DFT results

## α-cristobalite SiO2(101) with 4.9 single silanols per nm², etch step (*O)3SiH + HCl(g) → (*O)3SiCl + H2(g) (HCl replacing H), 1.63 nm² cell
r²SCAN+rVV10 results
length of the new Si-Cl bond in the product: 2.05 Å

## oxygen-deficient Ga-doped rutile TiO2 (2 Ti-site Ga and 1 O vacancy in 12 f.u.), lowest arrangement found, stress-free, space group Pmm2, the ideal rutile cell's axes a ≤ b
GGA-PBEsol results
remark: not checked against measurements; the cell is polar, so this may be a frozen ferroelectric's response; its symmetry isn't settled; undoped rutile TiO2 comes out much too soft; includes local shifts around the defects
ionic polarization from formal charges: 3.1 μC/cm²

## HfO2 in P21/c, baddeleyite structure, axes a < b < c, β = 100°, in compression along [001], other stresses relaxed
RPBE results
remark: past the first instability in r2SCAN
true compressive stress (at 25.5% compressive strain): 66.7 GPa
true compressive stress (at 26% compressive strain): 65.2 GPa

## gas-phase reaction Li(NEtMe) → Li(NHMe) + C2H4
PBE0-D3(BJ) results
remark: not checked against measurements
reaction enthalpy at 298 K: 103.9 kJ/mol
reaction entropy at 298 K and 1 bar: 161 J/(mol K)

## Cl-covered AlN(10-10) at a coverage of 8.6 Cl atoms/nm², starting from the clean surface, reaction HCl(g) → Cl(surface) + 1/2 H2(g), simulation cell with a 0.93 nm² cross-section parallel to the surface
r²SCAN+rVV10 results
remark: not checked against measurements; a rebuilt layer, which a real surface needn't reach
mean reaction energy (from zero up to this coverage): -0.71 eV

## Cu in Fm-3m, decohesion at a (111) layer of silver atoms substituting for copper, Γ_Ag = 4.52 nm⁻² (1 per 4 primitive 2D cells), cell charge q = 0, cleaved between atomic planes spaced by 2.06 Å
r²SCAN results
rigid separation energy (at a rigid opening of 0.25 Å): 0.249 J/m²
rigid separation energy (at a rigid opening of 0.45 Å): 0.626 J/m²
rigid separation energy (at a rigid opening of 0.65 Å): 1.018 J/m²
rigid separation energy (at a rigid opening of 0.9 Å): 1.455 J/m²
rigid separation energy (at a rigid opening of 1.4 Å): 2.084 J/m²
rigid separation energy (at a rigid opening of 2.2 Å): 2.585 J/m²

## Al(C2H5)2Cl adsorbed on RhAl(110) exposing both Al and Rh atoms
rev-vdW-DF2 results
shortest bond from adsorbate Al to surface Rh: 2.50 Å
shortest bond from adsorbate Al to surface Al: 2.83 Å
shortest bond from adsorbate C to surface Rh: 2.29 Å
shortest bond from adsorbate Cl to surface Al: 2.49 Å
longest Al-C bond length within the adsorbate: 2.30 Å
C-C bond length within the adsorbate: 1.53 Å

## the aqueous cleavage of the Si-O bond of Si(OH)3-OCH3 (a cluster model of deposited SiO2) by acid hydrolysis with H3O⁺, 3 further explicit waters, etchant at 1 mol/L, associative path
LC-ωPBE-D3(BJ)/SMD//B3LYP-D4 results
remark: this method missed its lab check; probably too high, as the hydronium must stay beside the bond
Gibbs energy of the reactant complex relative to the separated reactants (25 °C): 26.9 kJ/mol
Gibbs energy of the first transition state relative to the separated reactants (Si-O forms and H transfer, 25 °C): 69.9 kJ/mol
Gibbs energy of the intermediate relative to the separated reactants (adduct, 25 °C): 58.3 kJ/mol
Gibbs energy of the second transition state relative to the separated reactants (Si-O breaks and H transfer, 25 °C): 66.5 kJ/mol
Gibbs energy of the product complex relative to the separated reactants (25 °C): 28.0 kJ/mol

## Hf0.5Zr0.5O2:Ca (Pca2₁, 3.12% cation-site substitution, 1.56% of O sites vacant for charge balance), Zr16Hf15CaO63 SQS (one configuration), (111) film strained biaxially by 0%, collective polarization reversal with role reversal of polar and spacer layers
r²SCAN results
remark: not checked against measurements
switching barrier: 54.0 meV per formula unit
energy of the reversed state relative to the start, with the dopants left in place: 16.4 meV per formula unit
spontaneous polarization (half the charge switched along c): 47.6 μC/cm²

## Co(tmeda) adsorbed on Si-terminated CoSi2(111) precovered with 2.7 Co per nm², 1.12 nm² cell, tmeda: tetramethylethylenediamine
rev-vdW-DF2 results
shortest bond from adsorbate Co to surface Si: 2.25 Å
shortest bond from adsorbate Co to surface Co: 2.56 Å
shortest bond from adsorbate N to surface Co: 2.10 Å
Co-N bond length within the adsorbate: 2.10 Å
longest C-N bond length within the adsorbate: 1.50 Å
C-C bond length within the adsorbate: 1.53 Å

## β-Si3N4, Si vacancy, total spin moment of 1 μB in the -3 charge state and 0 μB in the -4 charge state
DD-r²SCAN results
remark: an unsure charge correction; such values missed their lab check
vertical emission energy if radiative (electron capture at charge -3): 2.05 eV
vertical photoionization energy (electron release from charge -4): 3.84 eV
vertical emission energy if radiative (hole capture at charge -4): 3.11 eV
vertical photoionization energy (hole release from charge -3): 4.90 eV

## gaseous SrBr2⁻, doublet, anion of: strontium dibromide
ωB97X-D3(BJ) results
harmonic wavenumber (mode 1 of 3 in ascending order): 44 cm-1
harmonic wavenumber (mode 2 of 3 in ascending order): 174 cm-1
harmonic wavenumber (mode 3 of 3 in ascending order): 210 cm-1